Simulation summary

Formula & Space group & System & Functional & Remark & Result \\
\hline
hexagonal GaZr$_{2}$N & P6$_{3}$/mmc & - & r2SCAN & - & density 6.862 g/cm³; mean distance to the nearest neighbour 2.432 Å; lattice constant a 3.264 Å; lattice constant c 13.96 Å; mean distance from the Zr site to its 3 nearest neighbours 2.271 Å \\
monoclinic CdNaCsO$_{2}$ & C2/m & - & N12 & - & mean electron mass 0.31 m_e \\
tetragonal Al$_{5}$ScN$_{6}$ & P$\bar{4}$m2 & - & PBEsol & - & elastic constant C33 266.6 GPa; elastic constant C44 95.79 GPa; Poisson's ratio (Hill average) 0.306; longitudinal speed of sound in a polycrystal 9.586 km/s; transverse speed of sound in a polycrystal 5.066 km/s; elastic Debye temperature 756.7 K \\
tetragonal PbGaHf$_{4}$ & I422 & in the Hf$_{4}$AlPb lattice & MACE-MPA-0 (machine-learned potential) & without LO-TO splitting & top optical phonon 176 cm-1 \\
monoclinic Ag$_{3}$ScAs$_{2}$O$_{8}$ & C2/m & uniaxial [010] strain of +2% & r²SCAN+D3(BJ)-ATM+SOC & - & volume 13.3 Å³/atom \\
rhombohedral Si$_{4}$GePt$_{3}$ & R3 & - & rMS-RPBEl & - & energy of formation -0.16 eV/atom \\
monoclinic Al$_{2}$InP$_{2}$Sb & Cm & uniaxial [100] strain of +1.2% & r2SCAN & - & energy relative to the unstrained cell 1.337 meV/atom; uniaxial stress, positive in tension 1.446 GPa \\
Cd2GeSiN4 & I-4 & on the lattice of Zn2GeSiN4 & r2SCAN & - & lowest optical phonon at the zone centre (negative if imaginary) 109.1 cm⁻¹; mean electronic relative permittivity 5.254; long-wavelength refractive index (mean over directions) 2.292; birefringence (extraordinary less ordinary index) -0.026 \\